DFT results

W3MoSi8 (Immm), neutral Si vacancy (site 2 of 3), 36-atom cell
functional: TPSS
electronic DOS in a window of about ±0.4 eV centered on the Fermi energy: 0.296 states/eV per atom

IrAl3 (Pm-3m), (111)-oriented surface, 6.7 Å film
functional: revPBE
remark: doubtful: it includes the strain energy of another functional's geometry
surface energy per unit area: 0.88 J/m2

MgSnO3 (C2/m), (001)-oriented surface, 6.0 Å film
functional: DFT (PBE)
VBM depth below vacuum: 6.84 eV

Sn3GeSi2N8 (Pm)
functional: DFT (PBEsol)
E_f: -0.25 eV atom⁻¹

NiFe (C2/m)
functional: DFT (PBE)
unit cell dimension a: 8.333 Å
b: 2.523 Å
cell length c: 4.389 Å
density ρ: 8.375 g/cc
mean nearest-neighbour distance: 2.461 Å
interaxial angle β in the conventional cell: 100.1 degrees
expt.: NiFe (tetrataenite, P4/mmm): density 8.275 g/cm³ (calculated from cell)

cubic BAs (F-43m), (110) surface, 6.7 Å film
functional: DFT (PBEsol)
conduction band minimum below the vacuum level: 4.90 eV

BiInSe3 (R3m), two-dimensional (2D) nanosheet, 2 layers
functional: PBE+D3(BJ)
cleavage energy Ecl: 0.40 J/m2

GaSc2InO6 (R3)
functional: DFT (PBEsol)
E_f: -2.68 eV atom⁻¹

InGaSe2 (P-3m1), two-dimensional (2D) nanosheet, 1 layer
functional: PBE+D3(BJ)
remark: doubtful
conduction band minimum below the vacuum level: 4.23 eV

PdSeS (Pca21), neutral S vacancy, 24-atom cell
functional: DFT (PBE)
remark: doubtful
electronic DOS in a window of about ±0.4 eV centered on the Fermi energy: 0.302 states/eV per atom

SnTe (R-3m), two-dimensional (2D) nanosheet, 1 layer
functional: HSEsol
VBM depth below vacuum: 4.71 eV

YIn3O6 (Pm)
functional: SevenNet-0 (machine-learned potential)
E_f: -2.00 eV atom⁻¹